Compound & Case & Functional & C-Ge-N angle [degrees] & Smallest Cl-Ge-Cl angle [degrees] & Largest Cl-Ge-Cl angle [degrees] & Smallest Cl-Ge-N angle [degrees] & Largest Cl-Ge-N angle [degrees] \\
\hline
gaseous GeCl3(dmp) & name: trichloro(3-dimethylaminopropyl)germane & ωB97X-D3(BJ) & 74 & 101 & 111 & 80 & 176 \\